Task: estimate the B2GP-PLYP-D3(BJ)//ωB97X-D3(BJ) result for the gas-phase dissociative ionization e⁻ + Mo(PMe3)2 → Mo(PMe3)⁺ + PMe3 + 2 e⁻ (remark: not checked against measurements).
Answer: thermochemical threshold energy at 0 K 6.04 eV

Q: What does transition-state theory on rev-vdW-DF2//r2SCAN+rVV10 give for the reaction HfCl4 → HfCl3* + Cl* at a full inhibitor layer of benzaldehyde (bound by benzaldehyde → C7H5O* + ½ H2; 2.5 per nm²) on Ru(0001) (clean surface) (1.57 nm² cell, gas at 10 Pa) (remark: not checked against measurements; the inhibitors move aside, over an unknown barrier; the product can fall back, so it assumes a further step that takes 1 s; with estimated vibrations)?
A: The log10 of the net rate per site in s⁻¹, ignoring competing reactions (150 °C) is -6.6, the log10 of the net rate per site in s⁻¹, ignoring competing reactions (250 °C) is -7.9 and the log10 of the net rate per site in s⁻¹, ignoring competing reactions (350 °C) is -8.7.

Task: estimate the r2SCAN-D4//PBE0-D3(BJ) result for the gas-phase reaction Nb((CH3)3CN)(N(CH3)2)3 → NbH((CH3)3CN)(N(CH3)2)2 + CH3NCH2 (remark: not checked against measurements).
Answer: reaction enthalpy at 298 K 184.2 kJ/mol

Task: estimate the RPBE//rev-vdW-DF2 result for the step in which adsorbed CH₂CHCCH₂ and adsorbed O react to give adsorbed CH₂CCHCH and adsorbed OH on Ir(111) (remark: not checked against measurements).
Answer: reaction energy (each species adsorbed separately) 0.33 eV

Q: What does PBEsol in Quantum ESPRESSO on r2SCAN+rVV10 geometries give for a slab model of the monoclinic HfO₂ (1̄11) surface (P21/c, free-standing, 2 cation layers) (bare) (remark: not checked against measurements)?
A: The surface energy (mean of both faces) is 1.2 J/m².

Q: What does RPBE + Boltzmann transport give for Cu3Au-type Mg₃In (remark: the same calculation in r2SCAN missed its lab check)?
A: The phonon-limited resistivity at 295 K is 6.25 μΩ cm, the phonon-limited resistivity at 373 K is 7.99 μΩ cm and the phonon-limited resistivity at 673 K is 14.6 μΩ cm.

Q: What does r2SCAN give for an In atom (bonded to 6 O; 3.46 Å from the defect) at an O vacancy holding one H (charge -1; as H on metal; the missing O was bonded to 2 In and 1 Ga; nearest metals In at 1.8 Å, Ga at 2.1 Å, In at 2.4 Å, In at 3.5 Å and Ga at 3.5 Å) in a-InGaZnO₄ (cooling rate 270 K/ps) (remark: not checked against measurements; a learned potential made the glass; it may ionize in a larger cell; metals trap two of the electrons, and in HSE06 such forms are almost never as stable as charge +1; without the cell's charged background, about 0.2 eV higher per unit of positive charge; with the core hole its sign may differ)?
A: The initial-state In 1s binding-energy shift (relative to its element's mean in the defect-free film) is -0.40 eV and the initial-state In 1s binding-energy shift (relative to the same atom without the defect) is -0.15 eV.

Task: estimate the PBEsol result for the point defect Hf(Ti) in TiSi₂ (titanium disilicide) in Fddd (with a the shortest axis and c the longest) (remark: not checked against measurements).
Answer: formation energy relative to that of Hf's most stable site (extreme Ti-rich limit, where a native defect costs no energy) 0.00 eV, formation energy relative to that of Hf's most stable site (extreme Si-rich limit, where a native defect costs no energy) 0.00 eV and formation energy relative to that of Hf's most stable site (chemical potentials midway between their two extremes) 0.00 eV

Task: estimate the ωB97M-V//ωB97X-D3(BJ) result for the reaction BaH₂(g) → BaH(g) + H(g) (remark: not checked against measurements).
Answer: bond dissociation energy at 0 K 2.55 eV

Q: What does PBEsol (partly with r2SCAN force constants) + T-matrix and Boltzmann transport give for the point defect Bᵢ in ZB gallium monoarsenide (charge +1, no free-carrier scattering) (remark: the same calculation in r2SCAN missed its lab check on dopants that give free carriers; the defect's scattering is probably a little low; from a small supercell, whose images affect the defect strongly)?
A: The lattice thermal conductivity at 300 K (1e17 defects/cm³) is 35.9 W/(m K), the lattice thermal conductivity at 300 K (1e18 defects/cm³) is 35.2 W/(m K), the lattice thermal conductivity at 300 K (1e19 defects/cm³) is 30.6 W/(m K), the lattice thermal conductivity at 300 K (1e20 defects/cm³) is 18.8 W/(m K) and the lattice thermal conductivity at 300 K (1e21 defects/cm³) is 8.53 W/(m K).

Task: estimate the HISS result for a Si dangling bond (backed by one Ge, one O and one Si) near the interface of HfO2/SiO2 on Si0.75Ge0.25(001) strained to Si (0.6 Å into the Si0.75Ge0.25 from interface 1, the upper (001) face of Si0.75Ge0.25 against SiO2, total charge 0, reaction: among the atoms of Si-Cl + H2O, a step that breaks Si-Cl and O-H and forms Si-O, Hf-Cl and O-H) (remark: one path at one site in one model; a more direct path may be much lower; not checked against measurements).
Answer: energy of the transition state relative to the neutral passivated site alone and H2O in the gas 2.24 eV

Task: estimate the rev-vdW-DF2//r2SCAN+rVV10 result for a neutral C atom on Si's site in H-covered Si(001)-2×1, strained by +3.0% in its plane (2.51 nm² cell) (remark: r2SCAN+rVV10 missed its lab check).
Answer: segregation energy from the ninth atomic layer to the sixth atomic layer (negative if favourable) -0.03 eV

Q: What does PBE0-D3(BJ)/SMD//B3LYP-D4 with 12 explicit outer waters give for [Hf(OH)₂(H₂O)₆]²⁺ + C₃H₄O₄ = [Hf(C₃H₂O₄)(H₂O)₆]²⁺ + 2 H₂O (aqueous) (ligand, in any protonation state: malonate) (remark: not checked against measurements, and ωB97M-V/SMD's mean absolute error on binding constants is 1.8 log units)?
A: The log10 of the equilibrium constant at 25 °C is 11.2.

Task: estimate the HISS result for the nitrogen-on-oxygen substitutional defect in amorphous indium-gallium-zinc oxide (In:Ga:Zn molar ratio of 1:3:2) (at an O site originally bonded to Ga at 1.82 Å, Zn at 1.99 Å, Zn at 2.00 Å, Zn at 2.02 Å) (remark: a learned potential made the glass; not checked against measurements, and a related check on crystals missed; one site in one model).
Answer: transition level below conduction band (+1/-1) 1.62 eV and transition level above valence band (+1/-1) 2.08 eV

Q: What does r2SCAN give for an O atom (bonded to 3 In and 1 Ga; to 2 In and 1 Ga without the defect; 3.65 Å from the defect) at an O vacancy holding two H (charge 0; as two H on metals; the missing O was bonded to 4 In; nearest metals In at 2.1 Å, In at 2.2 Å, In at 2.6 Å, In at 2.6 Å and In at 3.5 Å) in amorphous In-Ga oxide (In:Ga = 2:1) (remark: such values missed their lab check; a learned potential made the glass)?
A: The quadrupole coupling C_Q of ¹⁷O is -2.97 MHz and the field-gradient asymmetry η is 0.61.

Task: estimate the r2SCAN+rVV10 result for monoclinic (P21/c) Hf0.75Zr0.25O2 with La on 6.25% of the cation sites and compensating vacancies on 1.56% of the O sites (stress-free, one quasi-random Hf23Zr7La2O63 cell).
Answer: monoclinic angle 98.6 degrees and volume per cation site 34.94 Å³

Q: What does PBEsol on HSE06 geometries give for V(Hf)-V(O) in HfZrO₄ (hafnium zirconate) in Pc (polar orthorhombic phase, Hf and Zr in alternate (001) planes, charge -3, spin 1/2, on the O site with 2 Hf and 1 Zr at a mean 2.11 Å, about C1 symmetry)?
A: The net spin on all the Hf atoms is 0.21 electrons, the net spin on all the O atoms is 0.35 electrons and the net spin on all the Zr atoms is 0.43 electrons.

Task: estimate the rev-vdW-DF2 result for adsorbed N₂ on Cu(111) (remark: this method missed its lab check).
Answer: adsorption energy (negative if bound) -0.07 eV and formation energy (against NH3(g) and H2(g)) 1.62 eV

Q: What does scalar-relativistic LDA give for a free pair of neutral yttrium and cadmium atoms (lowest electronic state found, relative to the separate atoms) (remark: not checked against measurements)?
A: The interaction energy (2.2 Å apart) is 1.676 eV, the interaction energy (2.4 Å apart) is 0.487 eV, the interaction energy (2.6 Å apart) is -0.102 eV, the interaction energy (2.8 Å apart) is -0.423 eV and the interaction energy (3 Å apart) is -0.533 eV.

Task: estimate the RPBE on rescaled rev-vdW-DF2 geometries result for migration of atomic nitrogen out toward the Al-terminated (001) face of θ-phase CuAl₂ (the most weakly bound atom of an adsorbed layer of 5.5 N atoms/nm² (4 per cell), with the others left on the surface, from its most stable site up to 2.15 Å deep to that on the surface) (remark: not checked against measurements; a whole plane shifted sideways, so it may depend on the slab's size; the saddle leads to a state with a displaced host atom).
Answer: overall barrier (without zero-point energy) 0.88 eV

Task: estimate the transition-state theory on r2SCAN+rVV10 result for the reaction N (adatom) + As (top layer) → N (top layer) + As (adatom) (an adatom's exchange into the top layer) on InAs(110) surface without adsorbates (1.57 nm² cell) (remark: not checked against measurements).
Answer: log10 of the rate constant of crossing the barrier in s⁻¹ (from an intermediate, 400 °C) 4.6, log10 of the rate constant of crossing the barrier in s⁻¹ (from an intermediate, 550 °C) 6.1 and log10 of the rate constant of crossing the barrier in s⁻¹ (from an intermediate, 700 °C) 7.1

Task: estimate the r2SCAN+rVV10 result for H2S adsorbed on hydroxylated MgO(111), with 13.1 bridging OH per nm² (coverage 1.09 per nm², intact).
Answer: shortest hydrogen bond (S-H···O, from the adsorbate's H to the acceptor) 1.75 Å and largest change in S-H bond length on adsorption 0.054 Å

Q: What does B2GP-PLYP-D3(BJ)//ωB97X-D3(BJ) give for the gas-phase dissociative ionization e⁻ + GeH(NMe2)2 → GeH(NMe2)⁺ + NMe2 + 2 e⁻ (remark: not checked against measurements)?
A: The thermochemical threshold energy at 0 K is 9.53 eV.

Task: estimate the PBEsol on HSE06 geometries result for Si(Ga)-V(Ga) in α-gallium mononitride (charge +1, spin 3/2, about C1 symmetry, nucleus: Ga with 4 N at 1.93 to 1.94 Å, 3.89 Å from the atom with the most spin, mean of 2 alike) (remark: a state with opposed spins is lower; the ground state is unsure).
Answer: quadrupole coupling eQVzz/h of ⁶⁹Ga 10.1 MHz and net spin on the atom (in its Voronoi cell) -0.001 electrons

Task: estimate the r2SCAN+rVV10//rev-vdW-DF2 result for the decomposition of chemisorbed or physisorbed COOH to surface-bound CO₂ and H on Ni/Si-terminated NiSi(111) (remark: the same calculation in rev-vdW-DF2 missed its lab check).
Answer: activation barrier from the adsorbed reactant 0.77 eV

Q: What does ωB97M(2) with measured sublimation enthalpies give for the reaction Rh(acac)3(g) + 24 O3(g) → Rh(s) + 15 CO2(g) + 21/2 H2(g) + 24 O2(g) (acac: acetylacetonate) (remark: the same calculation in ωB97M-V missed its lab check)?
A: The reaction enthalpy at 298 K is -93.32 eV.

Task: estimate the CCSD(T)//ωB97M-V result for the gas-phase reaction NbHCl4 → NbCl3 + HCl (remark: not checked against measurements; the products need a change of spin).
Answer: activation enthalpy at 298 K (one step) 185.2 kJ/mol

Q: What does PBE0-D3(BJ)/SMD//B3LYP-D4 give for the aqueous oxidation of the Ge-Si bond of Ge(SiH3)(OH)2-SiH3 (a cluster model of SiGe) by HOCl (3 further explicit waters, etchant at 1 mol/L, multistep oxidation) (remark: this method missed its lab check; the change with temperature is unreliable; ωB97M-V's barriers for Ge and SiGe are far above those from measured etch rates)?
A: The log10 of the Eyring rate per bond in s⁻¹ (80 °C, 1 mol/L of etchant) is 2.8.

Task: estimate the HSE06-D3(BJ)//r2SCAN+rVV10 result for the reaction Ru(dmbd)(CO)3 → Ru(dmbd)(CO)2* + CO (Ru(dmbd)(CO)3 = tricarbonyl(2,3-dimethylbutadiene)ruthenium) on native oxide of Co metal (wurtzite CoO(0001) model, 5.7 bridging OH groups per nm²) (1.40 nm² cell) (remark: r2SCAN+rVV10 missed its lab check on barriers; a lower path may exist).
Answer: activation barrier (from the adsorbed state) 1.69 eV and transition-state energy (relative to the separated reactants) 0.91 eV

Q: What does LAK on r2SCAN geometries give for a Ga atom (bonded to 4 O; 2.54 Å from the defect) at an O vacancy holding two H (charge +2; as one H on metal and a hydroxyl; the missing O was bonded to 3 Ga; nearest metals Ga at 1.8 Å, Ga at 1.9 Å, Ga at 2.4 Å, Ga at 3.1 Å and Ga at 3.5 Å) in amorphous Ga2O3 (remark: such values missed their lab check; a learned potential made the glass)?
A: The quadrupole coupling C_Q of ⁷¹Ga is 8.0 MHz.

Task: estimate the ωB97M-V//ωB97X-D3(BJ) result for the gas-phase dissociation AlH(OMe)⁻ → AlH + OCH3⁻ (remark: not checked against measurements).
Answer: dissociation energy at 0 K 2.98 eV

Q: What does DD-r2SCAN give for the point defect Oᵢ in alpha-quartz silicon(IV) oxide in P3₂21 (net spin 1 μB at charge -1 and 0 μB at charge -2, in a metastable form at charge -1) (remark: such values missed their lab check)?
A: The vertical emission energy if radiative (electron capture at charge -1) is 2.04 eV, the vertical photoionization energy (electron release from charge -2) is 6.45 eV, the vertical emission energy if radiative (hole capture at charge -2) is 4.13 eV and the vertical photoionization energy (hole release from charge -1) is 8.54 eV.